Simulation summary

## triclinic ordered CuGaS0.5Se1.5 (space group P1)
PET-OMat-S+D3(BJ) (machine-learned potential) results
bulk modulus: 72 GPa

## PuAl3 (space group Pm-3m), +1.5% biaxial strain in the (001) plane
r2SCAN meta-GGA results
magnetic moment: 0.00 μB/atom

## rhombohedral SiCl3 (space group R-3)
HSE06+BSE results
energy of the lowest bright exciton: 4.517 eV
refractive index at 589 nm with excitons: 1.732

## tetragonal Sr2TiRuO6 (space group P4/mmm), ordered, space group P4/mmm, 33% unlike pairs
PET-OMat-S (machine-learned potential) results
volume: 12.3 Å³/atom